Simulation summary

RhAsO4 [Cmmm], on the lattice of RhSbO4 by DFT (PBEsol) → DOS near EF (about ±0.2 eV) 0.410 states/eV per atom, direction-averaged Drude plasma frequency 2.320 eV, directionally averaged resistivity–mean free path product 23.24 10⁻¹⁶ Ω m²
Ti2InN [R3m] by HSE06 hybrid DFT → DOS near EF (about ±0.2 eV) 0.409 states/eV per atom, ⟨vF⟩ 3.844 10⁵ m/s
Zr2Si [I4/mcm] by r2SCAN+rVV10 → DOS near EF (about ±0.2 eV) 0.440 states/eV per atom
CuPtAl2 [Pmmm], on the lattice of IrPtAl2 by mBEEF → DOS near EF (about ±0.2 eV) 0.291 states/eV per atom, ⟨vF⟩ 8.088 10⁵ m/s
ZrNi2B2 [I4/mmm] by HSE12+SOC → DOS near EF (about ±0.2 eV) 0.337 states/eV per atom
YScCu2Ga2 [P-3m1], at 9 GPa by DFT-LDA → DOS near EF (about ±0.2 eV) 0.519 states/eV per atom
WGe2 [I4/mmm], -0.75% uniaxial strain along [100] by BEEF-vdW → DOS near EF (about ±0.2 eV) 0.308 states/eV per atom, ⟨vF⟩ 4.513 10⁵ m/s, strain energy Es 0.759 meV/atom, uniaxial stress (tension positive) -1.969 GPa
TaSi3C4 [P3m1] by MS-PBEl → DOS near EF (about ±0.2 eV) 0.301 states/eV per atom
W2V2Si3Ge [Pm] by r2SCAN+SOC → DOS near EF (about ±0.2 eV) 0.548 states/eV per atom
YCoAl2 [Cmcm], +1% uniaxial strain along [100] by DFT (PBEsol) → DOS near EF (about ±0.2 eV) 0.766 states/eV per atom, strain energy Es 0.534 meV/atom, uniaxial stress (tension positive) 1.012 GPa
Ti3Ir2NiAl3 [P-62m] by optPBE-vdW → DOS near EF (about ±0.2 eV) 0.359 states/eV per atom
ordered W0.5Mo0.5Pt [Pmmm] by HSE06 hybrid DFT → DOS near EF (about ±0.2 eV) 0.636 states/eV per atom, ⟨vF⟩ 4.478 10⁵ m/s, GH 163.2 GPa, isotropic Young's modulus in the Voigt–Reuss–Hill (VRH) scheme 418.1 GPa, Poisson's ratio (Voigt–Reuss–Hill average) 0.281, longitudinal wave velocity of the polycrystalline aggregate 5.385 km s⁻¹